Compound & Space group & System & measured & Functional & Remark & Result \\
\hline
ZrCuSn & P$\bar{6}$m2, No. 187 & (11$\bar{2}$0) slab, 4.4 Å film & - & PBEsol & - & density of states within about 0.2 eV of the Fermi energy 0.820 states/eV per atom \\
hexagonal LaH$_3$O$_3$ & - & - & a = 6.52, c = 3.86 Å (hexagonal) & HSE06 & - & unit cell dimension a 6.579 Å; lattice constant c 3.832 Å \\
Ag2TeSeS & Cm & - & - & SG4 & - & density of states within about 0.4 eV of the Fermi energy 0.380 states/eV per atom; E$_{mix}$ (ref. Ag$_2$Te$_2$S and Ag$_2$Se$_2$S, both C2/m) -1.052 meV atom⁻¹ \\
CaCoSb$_2$ & P4/nmm, No. 129 & (100) slab, 8.5 Å film & - & HISS & doubtful: it includes the strain energy of another functional's geometry & γ$_{surf}$ 0.53 J/m2 \\
MoIr$_7$ & Fm$\bar{3}$m, No. 225 & neutral Ir vacancy (next to 10 Ir and 2 Mo), 32-atom cell, Ir-rich & - & SCAN & doubtful: it includes the strain energy of another functional's geometry & formation enthalpy 2.67 eV \\
Sc$_5$SnBi$_4$ & I4/m, No. 87 & (001) slab, 8.9 Å film & - & HISS & - & E$_{vac}$ − E$_F$ 4.70 eV \\
stannite Cu$_2$ZnSnS$_4$ & - & Ca atom occupying a Sn lattice site, 1 in 4 & - & SevenNet-0 (machine-learned potential) & - & energy of substitution -1.75 eV \\
Ca$_2$BiAs & P4/mmm, No. 123 & (110) slab, 10.0 Å film & - & r2SCAN & doubtful & density of states within about 0.2 eV of the Fermi energy 0.799 states/eV per atom \\
CaCuF$_5$ & C2/c, No. 15 & Sc atom occupying a Ca lattice site, 1 in 4 & - & MACE-MPA-0+D3(BJ) (machine-learned potential) & not the ground state & energy of substitution -2.91 eV \\
KRhF$_6$ & - & thin (11$\bar{2}$0)-oriented layer, about 8 Å thick, with Cl for the outermost F & - & PBEsol & - & average distance from each atom to its closest neighbor 2.077 Å; thickness t measured between outermost atomic centres 7.694 Å; minimum distance d$_{min}$ from a substitution site to any atom in the rest of the slab 2.222 Å \\
ZrSn$_2$S$_4$Se$_2$ & C2/m, No. 12 & freestanding sheet, 1 layer & - & r2SCAN+D3(BJ) & - & ΔE$_f$ -0.85 eV atom⁻¹ \\
Cd5S4Se & Cm & neutral Cd vacancy (site 4 of 5), 30-atom cell & - & r2SCAN & doubtful: the moment doesn't fit the electron count, so bands are partly filled on this k-mesh & net μ$_{spin}$ per cell 1.739 μ_B; largest local magnetic moment (spin contribution) 0.226 μ_B \\